AlInNAs (space group P3m1) was studied in LAK (remark: doubtful: it includes the strain energy of another functional's geometry), where its enthalpy of mixing ΔH_mix from the P3m1 end members Al2NAs and In2NAs equals -122.0 meV per atom.